DFT results

Calculations on SnSi5 (C2/m) (+3% biaxial strain in the (100) plane) with LDA yield a maximum first-shell Si–neighbour separation r_max of 2.595 Å and an εzz (z normal to the (100) plane) of -1.393 %.
With PBEsol, we obtain for NiPtSi2 (Pmn2_1, No. 31) (ε_[100] = +2.4%, uniaxial) a maximum first-shell Si–neighbour separation r_max of 2.769 Å and an average transverse strain of -0.888 %.
With PBE, we obtain for Sn2GeSiO8 (Imm2, No. 44) (biaxial ε∥ = -2.4%, (001) plane) a maximum first-shell Si–neighbour separation r_max of 1.917 Å and an εzz (z normal to the (001) plane) of 1.512 %.
Calculations on ordered NiGe0.5Si0.5 (Pmc2_1, No. 26) (biaxial ε∥ = -1%, (010) plane) with PBE yield a maximum first-shell Si–neighbour separation r_max of 2.748 Å and an εzz (z normal to the (010) plane) of 0.985 %.
With r2SCAN, we obtain for W2Si3Ge (Amm2) (+0.8% biaxial strain in the (001) plane) a maximum first-shell Si–neighbour separation r_max of 2.689 Å and an εzz (z normal to the (001) plane) of -0.277 %.
Calculations on MoW2Si6 (C222, No. 21) (biaxial ε∥ = -2.4%, (010) plane) with LDA yield a maximum first-shell Si–neighbour separation r_max of 2.710 Å and an εzz (z normal to the (010) plane) of 1.451 %.
With PBEsol, we obtain for In2Si2O7 (C2/m, No. 12) (biaxial ε∥ = -2%, (001) plane) a maximum first-shell Si–neighbour separation r_max of 1.644 Å and an εzz (z normal to the (001) plane) of 2.223 %.
With PBEsol, we obtain for ordered Ge0.25Si0.75 (Pmm2, No. 25) a maximum first-shell Si–neighbour separation r_max of 2.399 Å.